DFT results

- CaCo2Sn2(100) surface (space group I4/mmm, tetragonal), 8.3 Å slab: r2SCAN average nearest-neighbor distance 2.585 angstrom, film thickness (nucleus to nucleus) 7.830 angstrom, smallest interatomic separation 2.394 angstrom